DFT results

Within r2SCAN meta-GGA, FeIr3 (Pmmn) is found to have a maximum sphere-projected spin moment of 3.14 Bohr magnetons.
Within r2SCAN meta-GGA, Ta2Mn3Ir (R-3m) is found to have a maximum sphere-projected spin moment of 2.94 Bohr magnetons.